Na5AgAs2S8 [Pm]
functional: PBEsol
remark: doubtful
optical extinction coefficient at a wavelength of 589 nm: 0.289

ordered Bi2Se0.5Te2.5 [P2/m]
functional: rev-vdW-DF2
remark: doubtful
optical extinction coefficient at a wavelength of 589 nm: 6.177

SrPd3Ga [P4/nmm]
functional: r²SCAN
remark: doubtful
optical extinction coefficient at a wavelength of 589 nm: 3.283

rocksalt mercury sulfide
functional: r²SCAN
remark: doubtful
optical extinction coefficient at a wavelength of 589 nm: 0.552